Calculated properties

crystal & symmetry & system & theory & remark & mean Fermi velocity [10⁵ m/s] \\
\hline
InTi & P2$_{1}$/m & - & DFT (LDA) & doubtful & 2.223 \\
GaScSiZn & Pmmm & in the ScZnGaAl lattice & DFT-r2SCAN & doubtful & 6.565 \\